DFT results

* Ni_1 on Mo(211): transition-state theory on r2SCAN+rVV10 (remark: this method missed its lab check on barriers; the program warned about an electronic state; the slab's magnetism may be an artefact; the prefactor is assumed, and may be tenfold off) rate per path of exchange with a surface atom (25 °C) 3.2e-15 s⁻¹, rate per path of exchange with a surface atom (100 °C) 8.6e-10 s⁻¹, rate per path of exchange with a surface atom (250 °C) 0.0013 s⁻¹, rate per path of exchange with a surface atom (400 °C) 3.6 s⁻¹